Calculated properties

Compound & Symmetry & System & Functional & Remark & Result \\
\hline
F at the Σ3 (111)[1-10] symmetric tilt grain boundary in bcc W & - & interstitial, 5.75 solute atoms per nm² & PBEsol with spin–orbit coupling + Landauer transport & the same calculation in r2SCAN missed its lab check on pure metals' clean boundaries; the solute changed the boundary's structure; may not be converged & solute-induced increase in specific grain boundary resistance 0.41 fΩ m²; ASR (area-specific resistance) 1.85 fΩ m²; electron reflection coefficient R (mean) 59.5 %; Landauer conductance per unit cross-sectional area 0.3210 ×10¹⁵ S/m² \\
HZO & Pc & Y_Hf–H_i pair, polar orthorhombic phase, Hf and Zr in alternate (001) planes, charge +1, spin 1/2, about C1 symmetry, nucleus: Y with 8 O at 2.14 to 3.06 Å and 1 H at 2.74 Å, part of the defect, 2.38 Å from the atom with the most spin & HSE06 & the isotropic part lacks core polarization & ⁸⁹Y isotropic hyperfine coupling constant 0.96 MHz; Y-89 axial HFCC b (A∥ = a_iso + 2b) -0.58 MHz \\
pre-reactive complex for the protonolysis reaction GaF3 + CH3SH → Ga(CH3S)F2 + HF in the gas phase & - & singlet & ωB97M-V//ωB97X-D3(BJ) & not checked against measurements & ΔH(298 K) relative to separated reactants -106.8 kJ mol⁻¹ \\
one Ar atom on free-standing graphene with a four-atom hole (one C and its three neighbours) & - & - & rev-vdW-DF2 on r2SCAN+rVV10 geometries & r2SCAN+rVV10 missed its lab check on the few such cases measured; partly strain, at r2SCAN+rVV10's lattice constant & permeation transition-state energy relative to the gas phase 5.07 eV \\
vanadium mononitride & P-6m2 & Mo diffusion via vacancies, on V's site, paired with a vacancy of V & RPBE on r2SCAN geometries & the same calculation in r2SCAN missed its lab check & Ea for diffusion at constant cv 2.39 eV \\
amorphous In-Ga-Zn oxide (In:Ga:Zn = 3:1:1) & - & In atom (neighbours O at 2.11, 2.14, 2.15, 2.17 and 2.21 Å; nearest metal In at 3.14 Å; 5.03 Å from the defect) at an O vacancy holding one H (charge 0; as H on metal; the missing O was bonded to 1 In and 3 Zn; nearest metals Zn at 2.0 Å, Zn at 2.0 Å, In at 2.2 Å, Zn at 2.8 Å and In at 3.0 Å) & HSE06 on r2SCAN geometries & a learned potential made the glass; it may ionize in a larger cell; this form is never the stable one in HSE06 & local s spin magnetization inside the PAW sphere 0.004 electrons; on-site p spin magnetisation within the PAW radius 0.002 electrons; d-orbital spin population in the atom's PAW sphere 0.001 electrons \\
corundum (aluminium oxide) & - & Ca_Al–Zr_Al pair, charge +1, spin 1/2, about C1 symmetry, nucleus: Ca with 6 O at 2.06 to 2.40 Å, part of the defect, 4.08 Å from the atom with the most spin & PBEsol on HSE06 geometries & the isotropic part lacks core polarization & ⁴³Ca Fermi-contact hyperfine constant -5.81 MHz; anisotropic ⁴³Ca hyperfine constant b (A∥ = a + 2b) -4.08 MHz \\
bare Ti(0001) & - & ordered monolayer of the amine C4H11N (R-NH2 → RNH2*, R = butyl), 5.39 molecules per nm², 2 per cell & rev-vdW-DF2 & this kind of calculation missed its lab check; r2SCAN+rVV10's magnetism here may be an artefact; such changes were mostly too negative; without spin, though the layer may be magnetic; its size may be too small, as electrons may leak into the layer & work-function modification Δϕ due to the coating -2.87 eV \\
amorphous In-Zn oxide (In:Zn = 2:1) & - & O atom (neighbours Zn at 2.06 Å (which has 4 O), In at 2.17 Å (5 O), In at 2.18 Å (6 O), In at 2.18 Å (5 O); 3.25 Å from the defect) at an O vacancy (charge 0; the missing O was bonded to 3 In and 1 Zn; nearest metals In at 1.6 Å, Zn at 1.8 Å, In at 2.0 Å, In at 2.9 Å and In at 3.7 Å), 1 eV broadening, energy scale calibrated to ZnO's measured peak & LAK with a full core hole on r2SCAN geometries & not checked against measurements; a learned potential made the glass; includes a lasting rearrangement of the glass & O K-edge absorption cross section at the 1st of 2 peaks 0.76 Mb; absolute height of the 2nd of 2 peaks in the oxygen K-edge absorption spectrum 0.96 Mb \\
cristobalite-like germanium diselenide & I-42d & Mn_i defect, in the growth that favours it most, with chemical potentials relative to the elements of -1.57 eV for Mn & r2SCAN+rVV10 with HSE06 band edges & a lower state may be missing; not checked against measurements & E_f(q = +2, EF = E_VBM) -0.97 eV; E_f(q = +1, EF = E_VBM) 0.41 eV; E_f(q = 0, EF = E_VBM) 1.64 eV; E_f(q = -1, EF = E_VBM) 3.60 eV; E_f(q = -2, EF = E_VBM) 5.54 eV; E_f(q = -3, EF = E_VBM) 7.85 eV \\
copper & Fm-3m & substitutional Ni-P pair (both on Cu sites), 108-site supercell, 4.39 Å apart, on lattice sites 4.37 Å apart, sharing 2 host neighbours & PBEsol on rescaled r2SCAN geometries & the same calculation in r2SCAN missed its lab check on indium's pairs in Cu and Ag; may not be converged with the k-mesh & pair binding energy (positive when binding is favorable) 0.006 eV \\
F/Al(111) at a coverage of 10.9 atoms/nm² & - & recoil ejection of F from the surface, kick along the outward normal to the F atom, which has 1 F-Al bond to the surface and is outermost, 0.83 nm² cell at 0 K & PBEsol on r2SCAN geometries & the same calculation in r2SCAN missed its lab check on differences between elements' cohesive energies & vertical dissociation energy for removing a neutral fluorine atom at fixed geometry 7.24 eV \\
additional Br atom in a-Ru50Ta50 & - & in one cell, at the highest saddle of the easiest endless path, with nearby atoms Ru 2.33, Ta 2.39, Ta 2.50, Ru 2.61, Ru 2.71, Ta 2.74, Ta 2.77, Ta 2.85 Å away, without zero-point energy & r2SCAN & not checked against measurements; the chain of hops may not join up in DFT; for H in metallic glasses such barriers are mostly above the measured ones; a learned potential made the glass & Ea,perm (per atom, vs. Br2 gas) 4.17 eV \\
monoclinic ZrO2 & P21/c & Ge on Zr's site next to Sr on Zr's site, charge -1, spin 1/2, about C1 symmetry, nucleus: Ge with 6 O at 1.85 to 2.05 Å, part of the defect, 2.92 Å from the atom with the most spin & PBEsol on HSE06 geometries & this charge is never the stable one & CQ(⁷³Ge) 8.97 MHz; net unpaired spin inside the atomic Voronoi polyhedron -0.003 electrons \\
amorphous SiO2 with 4.1 OH/nm² & - & band of the Si-O stretch of OH bonded to Si (the lower in wavenumber of 2 such; one mode per cell) at the reacting site after the step O-H* + Hf(NEtMe)4 → O-Hf(NEtMe)3* + HNEtMe, 1.5 nm² cell & r2SCAN+rVV10 & one small patch, and a learned potential made the glass; the product may have lower forms & mean bond length ⟨r⟩ of the stretching bonds 1.626 Å; Cartesian interatomic force constant along the bond 25.9 eV/Å² \\
bare Mo(110) & - & band of the skeletal bend at Si bonded to three C and three Mo (mixed with the Mo-C stretch of CH3 bonded to Mo and Si; symmetric Mo-Si stretch of Si bonded to three C and three Mo; one mode per cell) at the reacting site after the step SiMe3(NMe2) → SiMe3* + NMe2*, 1.1 nm² cell & rev-vdW-DF2 & not checked against measurements; the product may have lower forms & infrared intensity per cell for polarization perpendicular to the surface 5.0 km/mol \\
cubic yttrium(III) oxide & - & Ca_Y–Si_Y pair, charge -1, spin 1/2, on the Y site with 6 O at a mean 2.28 Å and the Y site with 6 O at a mean 2.28 Å, about C1 symmetry, nucleus: O with 1 Si at 1.66 Å and 3 Y at 2.52 to 2.68 Å, 2.66 Å from the atom with the most spin & r2SCAN on HSE06 geometries & this charge is never the stable one; in a test radical the isotropic part was over 25% off the all-electron value & isotropic hyperfine parameter a for ¹⁷O -34.5 MHz; axial component of the ¹⁷O hyperfine tensor, (A∥ − A_iso)/2 -2.05 MHz \\
amorphous In-Ga-Zn oxide (In:Ga:Zn = 10:1:1) & - & O atom (neighbours Ga at 1.80 Å (which has 4 O), In at 2.07 Å (6 O), In at 2.10 Å (6 O)), defect-free, quenched sample 6, 1 eV broadening, energy scale calibrated to ZnO's measured peak & LAK with a full core hole on r2SCAN geometries & such values missed their lab check; a learned potential made the glass & O K-edge onset energy (σ = 0.25 Mb) 532.50 eV; centroid energy of the O K-edge absorption spectrum between 528 and 548 eV 538.41 eV; position of the 1st of 4 absorption peaks at the O K edge 534.4 eV; hν at the 2nd of 4 O K-edge absorption maxima 536.2 eV; energy of the 3rd of 4 peaks in the O K-edge XAS spectrum 540.5 eV; O K-edge XAS peak position (4th of 4 peaks) 545.3 eV \\
amorphous gallium-zinc oxide (1:2 Ga:Zn) & - & Zn atom (bonded to 4 O; 3.30 Å from the defect) at interstitial H (charge -1; as a hydroxyl; nearest metals Ga at 2.4 Å, Ga at 2.5 Å, Zn at 2.8 Å, Ga at 2.8 Å and Zn at 3.3 Å) & HSE06 on r2SCAN geometries & such values missed their lab check; a learned potential made the glass; it may ionize in a larger cell; metals trap two of the electrons, and in HSE06 such forms are almost never as stable as charge +1; includes a lasting rearrangement of the glass & C_Q (e²qQ/h) of ⁶⁷Zn 23.5 MHz \\
wurtzite AlN & P63mc & Ca on Al's site next to Hf on Al's site, charge +1, spin 1/2, about C1 symmetry, nucleus: Al with 4 N at 1.85 to 1.94 Å, 1.94 Å from the atom with the most spin & HSE06 & the isotropic part lacks core polarization & principal ²⁷Al hyperfine coupling of smallest magnitude -18.8 MHz; ²⁷Al principal hyperfine constant Aii (middle in magnitude) -21.0 MHz; largest-magnitude principal value of the ²⁷Al hyperfine tensor -21.9 MHz \\
reaction Rh(acac)(cod)* + O* → Rh(CH3C(O)CHC(CH2)O)(cod)* + OH* on Rh(100) & - & acac: acetylacetonate, cod: 1,5-cyclooctadiene & harmonic transition-state theory on RPBE//rev-vdW-DF2 & - & log10 of the forward reaction rate per site in s⁻¹ at unit coverages and 200 °C 2.8; log10 of the forward reaction rate per site in s⁻¹ at unit coverages and 300 °C 4.4; log10 of the forward reaction rate per site in s⁻¹ at unit coverages and 400 °C 5.6 \\
ruthenium metal & P63/mmc & F-H complex (off-center substitutional F at the Ru site, interstitial H), 96-site supercell, 3.98 Å apart, sharing 1 host neighbour, F beside 3 Ru, H beside 6 Ru & PBEsol on rescaled r2SCAN geometries & not checked against measurements; may include binding to the vacancy beside F; the interaction reaches far, so further shells and periodic images may matter & pair binding energy (positive when binding is favorable) -0.082 eV \\
amorphous gallium-zinc oxide (5:1 Ga:Zn) & - & Ga atom (bonded to 4 O; 3.84 Å from the defect) at interstitial H (charge -1; as H on metal; nearest metals Ga at 1.6 Å, Ga at 2.3 Å, Ga at 2.8 Å, Ga at 2.9 Å and Zn at 3.0 Å) & HSE06 on r2SCAN geometries & such values missed their lab check; a learned potential made the glass; usually not the lowest form at this charge & ⁷¹Ga QCC (C_Q) 16.4 MHz \\
protonolysis reaction RuOClF3(g) + HCl(g) → RuOCl2F2(g) + HF(g) & - & - & transition-state theory with Eckart tunneling on PBE0-D3(BJ)//ωB97X-D3(BJ) & the same calculation in ωB97M-V missed its lab check on rates & decadic logarithm of the reaction rate constant in cm³ per molecule per second at 100 °C in the high-pressure limit -18.2; decadic logarithm of the reaction rate constant in cm³ per molecule per second at 200 °C in the high-pressure limit -17.2; decadic logarithm of the reaction rate constant in cm³ per molecule per second at 300 °C in the high-pressure limit -16.6; decadic logarithm of the reaction rate constant in cm³ per molecule per second at 400 °C in the high-pressure limit -16.1 \\
IrAl & Pm-3m & Y migration by the vacancy mechanism, on Ir's site, paired with a vacancy of Ir & RPBE on r2SCAN geometries & the same calculation in r2SCAN missed its lab check; may not be converged with the cell's size; an upper bound & Ea for diffusion at constant cv 3.36 eV \\
unsupported (0001) film of hexagonal (P-3m1) La2O3, 6 cation layers thick & - & indexed on a 3.9 × 3.9 × 6.1 Å cell, 2×2 cell, bare & r2SCAN+rVV10 & this method missed its lab check & Δd_1,2/d_bulk (cation layers counted from the surface, average of both surfaces) 0.2 %; Δd_2,3/d_bulk (cation layers counted from the surface, average of both surfaces) 0.1 %; Δd_3,4/d_bulk (cation layers counted from the surface, average of both surfaces) 0.1 % \\
β-silicon nitride & P63/m & Ge_Si–H_i pair, net spin 1 μB at charge 0 and 0 μB at charge -1 & DD-r2SCAN & it has rearranged away from the named sites; one charge is never the lowest (negative U); such values missed their lab check & Eem for electron capture at q = 0 (vertical, if radiative) 2.74 eV; vertical absorption energy for exciting an electron from the defect at charge -1 to the conduction band 5.04 eV; vertical emission energy for radiative hole capture at charge state -1 1.91 eV; vertical optical transition energy for hole ionization at q = 0 4.21 eV \\
gas-phase ligand exchange Ru(CH3)Cp(CO)2 + AlCl3 → Ru(CH3)Cl(CO)2 + AlCpCl2 & - & - & transition-state theory with Eckart tunneling on PBE0-D3(BJ)//ωB97X-D3(BJ) & not checked against measurements; in ωB97M-V at 300 °C it's limited by the products' separation, so only an upper bound; a lower saddle may exist & decadic logarithm of the reaction rate constant in cm³ per molecule per second at 100 °C in the high-pressure limit -29.0; decadic logarithm of the reaction rate constant in cm³ per molecule per second at 200 °C in the high-pressure limit -24.3; decadic logarithm of the reaction rate constant in cm³ per molecule per second at 300 °C in the high-pressure limit -21.3; decadic logarithm of the reaction rate constant in cm³ per molecule per second at 400 °C in the high-pressure limit -19.4 \\
CO adsorbed on Si-terminated NbSi2(10-12) with 13.7 × 10¹⁴ atoms/cm² of predeposited Si & - & 1.53 nm² cell & optB88-vdW//rev-vdW-DF2 & the same calculation in rev-vdW-DF2 missed its lab check on clean surfaces; the surface itself rearranges; the layer has a lower arrangement that the search missed & binding energy to the surface (negative if bound) -1.14 eV; weakening of adsorption relative to the clean surface (positive if weaker) 0.23 eV \\
AlH2(N(CH3)2) adsorbed on Al/Cu-terminated θ-CuAl2(101) & - & - & RPBE//rev-vdW-DF2 & the same calculation in rev-vdW-DF2 missed its lab check on binding energies & harmonic-oscillator adsorption free energy at 10 Pa, 200 °C 0.33 eV; harmonic-oscillator adsorption free energy at 10 Pa, 300 °C 0.60 eV; harmonic-oscillator adsorption free energy at 10 Pa, 400 °C 0.88 eV \\
Ti(CH3)Cl3* → TiCl3* + CH3* step on Si-terminated C54 TiSi2(111) at an Cl pre-coverage of 10.3 nm⁻² & - & 1.36 nm² cell & rev-vdW-DF2 & this method missed its lab check on clean surfaces' barriers; the layer has a lower arrangement that the search missed; the surface itself rearranges; counts from the reactant's rearranged layer; may include a further rebuilding of the surface & ETS relative to the gas-phase reactant 0.86 eV \\
Al4Sb3As & P-43m & Ru_i defect, an ordered alloy, with the pure elements as reservoirs & rev-vdW-DF2 with HSE06 band edges & a lower state may be missing; not checked against measurements & defect formation energy at mid-gap 1.98 eV; most stable charge state with the Fermi level at midgap 1 e \\